Simulation summary

Calculations on Ag2Al7 in P-31m, #162 with DFT (r2SCAN) yield an elastic shear modulus of 38 GPa and an elastic modulus of 100 GPa.

With DFT (r2SCAN), we obtain for the Ni2OsIr2(011) surface in C2/m, #12 (spin-restricted) a work function of 5.15 eV.